DFT results

Within r²SCAN+U, Fe1 O6 Sr1 Te1 in C2 (absolute temperature 300 K) is found to have a phonon frequency below which 50% of the heat is carried of 69 cm⁻¹ and a phonon frequency below which 90% of the heat is carried of 230 cm⁻¹. CaMg6ZnO8 in P4/mmm (at 300 K) was studied in r2SCAN, where its phonon frequency below which 50% of the heat is carried equals 70 cm⁻¹ and its phonon frequency below which 90% of the heat is carried equals 322 cm⁻¹.